gas-phase reaction InCl2(acac) → InCl(acac) + Cl, acac: acetylacetonato | PBE0-D3(BJ) | In-Cl distance to the leaving ligand in the reactant 2.312 Å | total Wiberg-Mayer bond order to the leaving ligand 0.88 | relaxed force constant of the bond that breaks 215 N/m | Bader charge on the leaving ligand in the reactant -0.59 e | electronic dissociation energy to unrelaxed fragments 394 kJ/mol